Computed values

Task: estimate the LAK on r2SCAN geometries result for an O atom (neighbours Ga at 1.98 Å (which has 4 O), Zn at 1.99 Å (4 O), Zn at 2.01 Å (4 O), Zn at 2.01 Å (4 O); 2.51 Å from the defect) at interstitial H (charge -1; as H on metal; nearest metals Zn at 1.7 Å, Ga at 1.8 Å, Zn at 2.2 Å, Zn at 3.0 Å and Zn at 3.1 Å) in amorphous Ga-Zn oxide (Ga:Zn = 1:5) (remark: such values missed their lab check; a learned potential made the glass; usually not the lowest form at this charge).
Answer: NQCC C_Q for ¹⁷O 3.23 MHz and quadrupole asymmetry parameter η 0.65

Task: estimate the HSE06 on r2SCAN geometries result for an O atom (bonded to 2 In and 2 Zn at 1.96 to 2.28 Å) in amorphous In-Zn mixed oxide with a molar In-to-Zn ratio of 1:3 (defect-free, quenched sample 7) (remark: such values missed their lab check; a learned potential made the glass).
Answer: NQCC C_Q for ¹⁷O 3.03 MHz

Q: What does HSE06 on r2SCAN geometries give for an O atom (bonded to 2 Ga and 1 Zn; 3.27 Å from the defect) at interstitial H (charge +1; as a hydroxyl; nearest metals Ga at 2.4 Å, Ga at 2.5 Å, Ga at 2.5 Å, Zn at 3.0 Å and Ga at 3.1 Å) in amorphous Ga-Zn mixed oxide with a molar Ga-to-Zn ratio of 5:1 (remark: such values missed their lab check; a learned potential made the glass)?
A: The NQCC C_Q for ¹⁷O is -4.72 MHz.

Q: What does r²SCAN give for an O atom (bonded to 1 In, 1 Ga and 2 Zn; 3.54 Å from the defect) at interstitial H (charge -1; as H on metal; nearest metals Zn at 1.6 Å, Zn at 1.7 Å, Ga at 2.5 Å, Zn at 2.5 Å and Ga at 3.0 Å) in amorphous In-Ga-Zn oxide (In:Ga:Zn = 2:1:3) (remark: such values missed their lab check; a learned potential made the glass; usually not the lowest form at this charge; the sign means little, as η is near 1)?
A: The NQCC C_Q for ¹⁷O is -2.30 MHz and the quadrupole asymmetry parameter η is 0.90.